According to r2SCAN+rVV10, glassy Ta21.2Zr8.6O70.2 (remark: a learned potential made the glass; this method failed its lab check; its conductivities tend to be low) has an Allen-Feldman thermal conductivity at 300 K of 0.746 W/(m·K) and a thermal diffusivity D at T = 300 K of 0.327 mm²/s.

According to r2SCAN+rVV10, glassy Al23.7P9.5Na5O61.8 (remark: a learned potential made the glass; this method failed its lab check; its conductivities tend to be low) has an Allen-Feldman thermal conductivity at 300 K of 0.950 W/(m·K) and a thermal diffusivity D at T = 300 K of 0.450 mm²/s.

According to r2SCAN+rVV10, amorphous C85Si9N6 at 3.176 g/cm³ (remark: a learned potential made the glass; the glass is under strong stress; this method failed its lab check; its conductivities tend to be low) has an Allen-Feldman thermal conductivity at 300 K of 1.82 W/(m·K) and a thermal diffusivity D at T = 300 K of 0.854 mm²/s.

At the r2SCAN+rVV10 level, amorphous Zr54Si35Hf11 oxide (remark: a learned potential made the glass; this method failed its lab check; its conductivities tend to be low) shows an Allen-Feldman thermal conductivity at 300 K of 0.832 W/(m·K) and a thermal diffusivity D at T = 300 K of 0.363 mm²/s.

According to r2SCAN+rVV10, amorphous Sn64Ga20Si16 oxide (remark: a learned potential made the glass; this method failed its lab check; its conductivities tend to be low) has an Allen-Feldman thermal conductivity at 300 K of 0.735 W/(m·K) and a thermal diffusivity D at T = 300 K of 0.313 mm²/s.

At the r2SCAN+rVV10 level, glassy Hf20.3Al8.7Sr8.7O62.3 (remark: a learned potential made the glass; this method failed its lab check; its conductivities tend to be low) shows an Allen-Feldman thermal conductivity at 300 K of 0.700 W/(m·K) and a thermal diffusivity D at T = 300 K of 0.302 mm²/s.

According to r2SCAN+rVV10, glassy Zr–Hf–O–N (20.6 at.% Zr, 14.9 at.% Hf, 51.6 at.% O and 12.9 at.% N) (remark: a learned potential made the glass; this method failed its lab check; its conductivities tend to be low) has an Allen-Feldman thermal conductivity at 300 K of 0.903 W/(m·K) and a thermal diffusivity D at T = 300 K of 0.364 mm²/s.

According to r2SCAN+rVV10, glassy SiAsSbSe (atomic ratio Si:As:Sb:Se = 27:7:8:58) (remark: a learned potential made the glass; this method failed its lab check; its conductivities tend to be low) has an Allen-Feldman thermal conductivity at 300 K of 0.150 W/(m·K) and a thermal diffusivity D at T = 300 K of 0.122 mm²/s.